Calculated properties

r²SCAN+SOC run on (100)-oriented YbNi2Si2 surface in I4/mmm, 5.8-Å-thick slab finished: theoretical band gap Eg = 0.00 eV
PBEsol run on (100)-oriented Fe5Ga surface in C2/m, 10.4-Å-thick slab finished: surface formation energy = 2.81 J/m²
PBEsol run on SrCrO4 in I41/a, V substituting for Cr, 1 in 4 finished: substitutional energy = 0.19 eV
r2SCAN run on LiAgSO4 in I-4, Au(Ag) center, 1/5 substitution finished: unit cell dimension a = 5.149 Å, length of lattice vector c = 7.325 Å, mean dopant-site bond length (CN = 4) = 2.509 Å, lattice volume change on a per-atom basis = 0.438 %
HISS run on CaNi5Al7 in C2, Ga(Al) center (next to 6 Al and 4 Ni), 1/14 substitution finished: average DOS within approximately ±0.4 eV of the Fermi level = 0.305 states/eV per atom
r2SCAN run on SrMgCu2Zn2 in P-3m1 finished: V/N = 19.4 Å³/atom
PBEsol run on SnGeSi in Imma, (010) surface, 4.2 Å film, hydrogen-capped finished: EA = 3.58 eV
r2SCAN run on ScSeS in P-1 finished: hole eff. mass (directional harmonic avg.) = 0.379 m_e
r²SCAN+rVV10 run on cotunnite-type MnF2 in Pnma, (001) surface, 13.7 Å film (remark: not the ground state) finished: EA = 3.68 eV
PBEsol run on CaZn2AlSi in I-4m2, neutral Zn(Si) center, supercell size: 25 atoms finished: average DOS within approximately ±0.4 eV of the Fermi level = 0.264 states/eV per atom
SOGGA run on (11-20)-oriented TaWC2 surface in P-6m2, 5.9-Å-thick slab (remark: doubtful: it includes the strain energy of another functional's geometry) finished: surface formation energy = 3.60 J/m²
r2SCAN run on Ba8Ca in I4/mmm finished: formation energy per atom = 0.04 eV atom⁻¹
r2SCAN run on BaCF in C2/m finished: unit cell dimension a = 7.712 Å, b-axis length = 4.383 Å, length of lattice vector c = 7.662 Å
PET-OMAD-S+D3(BJ) (machine-learned potential) run on Na4BaAs2 in R-3m, (11-20) surface, 12.5 Å film finished: surface formation energy = 0.73 J/m²
optB88-vdW run on (110)-oriented D03 Ta3W surface, 9.2-Å-thick slab (remark: doubtful: it includes the strain energy of another functional's geometry) finished: surface formation energy = 2.70 J/m²
r2SCAN run on HfIrCu4 in F-43m, Pd substituting for Ir, 1 in 4 finished: average DOS within approximately ±0.4 eV of the Fermi level = 0.544 states/eV per atom
r2SCAN run on (100)-oriented Cs2CaI4 surface in I4/mmm, 9.1-Å-thick slab finished: EA = 1.37 eV
BEEF-vdW run on (110)-oriented ordered Zr0.8Ti0.2In surface in P4/mmm, 4.4-Å-thick slab finished: work function = 4.04 eV
rev-vdW-DF2 run on (10-10)-oriented Rb2KRhCl6 surface in P-3m1, 12.1-Å-thick slab finished: VBM depth below vacuum = 5.25 eV
r2SCAN run on AgCu in P21/m, (001) surface, 17.9 Å film finished: work function = 4.31 eV
PBEsol run on Sc3Mn2PdGe3 in Amm2, neutral Ge(Pd) center, 36-atom simulation cell, with respect to the elemental phases (remark: not the ground state) finished: ΔEf = 1.06 eV
MVS run on Nb2CoNi3 in P6_3/mmc finished: net magnetization = 0.80 μ_B/atom
Stillinger-Weber (force field) run on (110)-oriented ordered HgS0.5Se0.5 surface in I-42d, 6.4-Å-thick slab finished: surface formation energy = 0.59 J/m²
r²SCAN+SOC run on LuAuIn in P31m finished: average DOS within approximately ±0.4 eV of the Fermi level = 0.286 states/eV per atom
HSE06 run on L10 NbIr, Zr(Nb) center, 1/16 substitution finished: substitutional energy = -0.44 eV
MS1 run on TiNiGeSi in Pmn2_1 (remark: doubtful: it includes the strain energy of another functional's geometry) finished: formation energy per atom = -0.38 eV atom⁻¹
HSE06 run on (100)-oriented MgBeZn2O4 surface in I-42m, 8.8-Å-thick slab finished: theoretical band gap Eg = 2.06 eV
r2SCAN run on MgMoN2 in P6_3/mmc, Zn(Mo) center, 1/8 substitution (remark: doubtful: the moment doesn't fit the electron count, so bands are partly filled on this k-mesh) finished: theoretical HOMO-LUMO gap = 0.000 eV
r2SCAN run on (100)-oriented Cs2RhF4Cl2 surface in I4/mmm, 6.9-Å-thick slab finished: VBM depth below vacuum = 6.67 eV
r2SCAN run on BaPtCu in P-6m2, neutral B(i) center, supercell size: 24 atoms finished: average DOS within approximately ±0.4 eV of the Fermi level = 0.389 states/eV per atom
PBEsol run on RuPtAl2 in P4/mmm, neutral Al(Ru) center, supercell size: 32 atoms finished: average DOS within approximately ±0.4 eV of the Fermi level = 0.247 states/eV per atom
AM05 run on NaBi2TaO6 in R3, W(Ta) center, 1/4 substitution (remark: doubtful: it includes the strain energy of another functional's geometry) finished: substitutional energy = 3.70 eV